According to PBE, the (001) facet of silver(I) perrhenate scheelite (14.5 Å thick layer) has a surface energy σ of 0.2 J/m2. According to optB88-vdW, the (110) facet of KNaH2 [P4/mmm] (12.8 Å thick layer) has a surface energy σ of 0.2 J/m2. According to PET-OMAD-S (machine-learned potential), the (0001) surface of C40 NbSi2 [P6422] (13.2 Å film) has a surface energy σ of 2.1 J/m2. According to PET-OMAD-S (machine-learned potential), the (11-20) facet of AlGaP2 [P3m1] (3.9 Å thick layer) has a surface energy σ of 0.8 J/m2. At the MACE-MPA-0+D3(BJ) (machine-learned potential) level, the (010) facet of AlTaN2O [Cc] (12.2 Å thick layer) shows a surface energy σ of 1.6 J/m2. At the PBE level, the (110) facet of PbGe [F-43m] (9.1 Å thick layer) shows a surface energy σ of 0.5 J/m2. At the PET-OMAD-S (machine-learned potential) level, the (001) facet of rock-salt magnesium selenide [Fm-3m] (8.2 Å thick layer) shows a surface energy σ of 0.4 J/m2. At the PBEsol level, the (010) facet of MnCoP [Pnma] (6.8 Å thick layer) shows a surface energy σ of 2.6 J/m2. According to PBEsol, the (11-20) facet of TaInSe2 [P-6m2] (6.8 Å thick layer) has a surface energy σ of 0.9 J/m2. At the MACE-MPA-0 (machine-learned potential) level, the (001) facet of fcc copper (7.1 Å thick layer) shows a surface energy σ of 1.4 J/m2. Experimentally, Cu (fcc, Fm-3m) has a mean surface energy of 1.75 J/m². According to PET-OMat-S (machine-learned potential), the (110) facet of Ni3Cd2Sn2 [C2/m] (11.6 Å thick layer) has a surface energy σ of 1.0 J/m2. According to PET-MAD-S 1.6 (machine-learned potential), the (110) facet of Cu2HgZn [Pmmm] (4.3 Å thick layer) has a surface energy σ of 0.9 J/m2.